β-ZrF4(100) bearing one additional ZrF4 unit, reaction Zr(py)* + pyridine(g) → Zr(py)2* (py = pyridine) at the added Zr atom (originally bonded to 6 F), 1.54 nm² cell by RPBE//r²SCAN+rVV10 (remark: not checked against measurements; a state may be metastable; crowded by its periodic images) → energy change on ligand uptake -0.31 eV
the reaction N2* → 2 N* on Mo(110) precovered with 5.3 CN per nm², 1.12 nm² cell by RPBE//rev-vdW-DF2 (remark: the layer rearranges into a higher form than its reference, and a lower one may exist) → activation barrier for the back reaction starting from separately adsorbed products 2.67 eV, change in apparent activation energy relative to the clean surface, both measured from the gas phase 1.15 eV
AlH2(CH3) adsorbed on the Al/Ni-terminated NiAl(110) surface by rev-vdW-DF2 → ΔZPE_ads 0.08 eV, q_Bader(ads) 0.03 e, adsorption-induced work function shift Δφ for a surface area of 0.94 nm² per adsorbate -0.21 eV, wavenumber of the stiffest harmonic adsorbate mode 3020 cm⁻¹
B2 CuPd, (111) top surface, current in that plane and perpendicular to [10-1], single crystal with fully diffuse surfaces by r²SCAN + a Boltzmann size-effect model (remark: not checked against measurements; its bulk resistivity comes from a calculation that missed its lab check) → resistivity at 295 K for a film thickness of 5 nm 13.6 μΩ-cm, resistivity at 295 K for a film thickness of 10 nm 8.87 μΩ-cm, resistivity at 295 K for a film thickness of 20 nm 6.29 μΩ-cm
4H-carborundum, interstitial Co atom (Co_i), net spin 1 μB at charge 0 and 0 μB at charge -1 by DD-r²SCAN (remark: one charge is never the lowest (negative U); such values missed their lab check) → classical (Franck-Condon) emission energy for radiative electron capture at charge 0 1.00 eV, vertical photoionisation energy for electron release from charge state -1 1.70 eV, vertical luminescence energy for valence-band hole capture, initial defect charge -1 1.81 eV, E_opt (vertical), hole photoionization to the valence band from charge 0 2.51 eV
reaction TiCl* → Ti* + Cl* on Si-terminated C54-TiSi2(111) precovered with 8.8 Si per nm², 1.36 nm² cell by rev-vdW-DF2 → titanium-chlorine distance in the activated complex (bond being broken) 3.61 Å, imaginary frequency of the transition state (magnitude, rigid slab) 24 cm⁻¹, transition-state net Bader charge of the adsorbate 0.36 e, ZPE correction to the forward barrier 0.00 eV
a-SiO2 surface at a coverage of 4.1 OH/nm², loss peak (mostly the rock of CH2 bonded to C and N) in the infrared difference spectrum (after less before, reacting groups only, field normal to the surface, 20 cm-1 line width) of the step O-H* + O-Hf(NEtMe)3* → (O)2Hf(NEtMe)2* + HNEtMe (earlier: Hf(NEtMe)4 binds at O-H and loses NEtMe as HNEtMe), 1.5 nm² cell by r²SCAN+rVV10 (remark: such values missed their lab check in r2SCAN+rVV10; one small patch, and a learned potential made the glass; the product may have lower forms) → harmonic vibrational frequency 1167 cm⁻¹
dissociative ionization of gas-phase BF(NH3) by electron impact to give B(NH3)⁺ + F + 2e⁻ by B2GP-PLYP-D3(BJ)//ωB97X-D3(BJ) (remark: not checked against measurements) → thermodynamic threshold (T = 0 K) 13.15 eV